First-principles data

At the DFT (PBEsol) level, MoCo2B4 (Immm) shows a mean density of states in a window of roughly ±0.2 eV centred on E_F of 0.275 states/eV per atom.
At the DFT (PBEsol) level, ReTe2 (110) (Pa-3) (film 4.6 angstroms in thickness) shows a mean density of states in a window of roughly ±0.2 eV centred on E_F of 0.808 states/eV per atom.
At the DFT (PBE) level, HfZr2N3 (10-10) (P-3m1) (film 11.1 angstroms in thickness) shows a mean density of states in a window of roughly ±0.2 eV centred on E_F of 0.363 states/eV per atom.
At the MS2 level, the (100) surface of D023 ZrAl3 (I4/mmm) (6.0 Å film) shows a mean density of states in a window of roughly ±0.2 eV centred on E_F of 0.669 states/eV per atom.
According to r²SCAN+rVV10, the (10-10) surface of δ′-NbN (P63/mmc) (10.2 Å film) has a mean density of states in a window of roughly ±0.2 eV centred on E_F of 0.397 states/eV per atom.
According to r²SCAN+rVV10, the (001) surface of Fe (Fm-3m) (8.5 Å film) (remark: doubtful) has a mean density of states in a window of roughly ±0.2 eV centred on E_F of 2.213 states/eV per atom.
According to DFT (PBEsol), a (111) film of NiSi2 (thickness ~9 Å, Cu replacing the outermost Si atoms) has a mean density of states in a window of roughly ±0.2 eV centred on E_F of 0.420 states/eV per atom.
According to DFT (PBE), Ti4CN3 (11-20) (R-3m) (film 6.0 angstroms in thickness) has a mean density of states in a window of roughly ±0.2 eV centred on E_F of 0.543 states/eV per atom.
At the DFT (PBE) level, a (110) film of In (thickness ≈ 15 Å) shows a mean density of states in a window of roughly ±0.2 eV centred on E_F of 0.441 states/eV per atom.
At the DFT (PBEsol) level, TaSiC2 (11-20) (P63mc) (film 4.8 angstroms in thickness) shows a mean density of states in a window of roughly ±0.2 eV centred on E_F of 0.305 states/eV per atom.
According to DFT (r2SCAN), HfZrSi2 (100) (Pmn21) (film 3.8 angstroms in thickness) has a mean density of states in a window of roughly ±0.2 eV centred on E_F of 0.465 states/eV per atom.
At the DFT (PBE) level, CoNiSi (100) (Pmn21) (film 5.5 angstroms in thickness) shows a mean density of states in a window of roughly ±0.2 eV centred on E_F of 1.210 states/eV per atom.
At the DFT (PBE) level, fcc Co (110) (film 6.1 angstroms in thickness) shows a mean density of states in a window of roughly ±0.2 eV centred on E_F of 1.189 states/eV per atom, a near-E_F spin polarization of -75.20 % and a largest single-site spin moment (m_max) of 1.825 μB.
At the DFT (PBEsol) level, a (001) film of Al2Cu (approximately 13 Å thick, {111} in cubic notation, with rhodium replacing the outermost copper) shows a mean density of states in a window of roughly ±0.2 eV centred on E_F of 0.397 states/eV per atom.
According to DFT (r2SCAN), Ru2Pt (110) (C2/m) (film 7.8 angstroms in thickness) has a mean density of states in a window of roughly ±0.2 eV centred on E_F of 1.370 states/eV per atom.
According to r²SCAN+rVV10, a sheet of CdI2-type FeI2 (2L) (remark: not the ground state) has a mean density of states in a window of roughly ±0.2 eV centred on E_F of 0.887 states/eV per atom, a near-E_F spin polarization of -100 % and a largest single-site spin moment (m_max) of 3.505 μB.
At the PBE+D3(BJ) level, a sheet of PdTa2S3Se3 (Cm) (2L) shows a mean density of states in a window of roughly ±0.2 eV centred on E_F of 0.157 states/eV per atom.
At the DFT (PBE) level, a sheet of NbSSe (R3m) (2L) shows a mean density of states in a window of roughly ±0.2 eV centred on E_F of 0.886 states/eV per atom.
At the DFT (PBE) level, the (100) surface of CoNiGeSi (P21) (9.1 Å film) shows a mean density of states in a window of roughly ±0.2 eV centred on E_F of 0.538 states/eV per atom.
At the DFT (PBE) level, CoNiGeSi3 (11-20) (R3m) (film 3.9 angstroms in thickness) shows a mean density of states in a window of roughly ±0.2 eV centred on E_F of 0.526 states/eV per atom.
According to DFT (PBEsol), a (100) film of Ta4NbC5 (approximately 9 Å thick, {211} in cubic notation, with titanium replacing the outermost tantalum) has a mean density of states in a window of roughly ±0.2 eV centred on E_F of 0.384 states/eV per atom, a near-E_F spin polarization of -9.22 % and a largest single-site spin moment (m_max) of 0.352 μB.
At the WC level, a (11-20) film of WP (thickness ~10 Å, Sb replacing the outermost P atoms) shows a mean density of states in a window of roughly ±0.2 eV centred on E_F of 0.645 states/eV per atom.
At the DFT (r2SCAN) level, a sheet of GeGaSbTe4 (R3m) (2 layers) (remark: doubtful) shows a mean density of states in a window of roughly ±0.2 eV centred on E_F of 0.607 states/eV per atom.
At the DFT (r2SCAN) level, TiNbRu2 (110) (Fm-3m) (film 6.6 angstroms in thickness) (remark: doubtful) shows a mean density of states in a window of roughly ±0.2 eV centred on E_F of 0.613 states/eV per atom.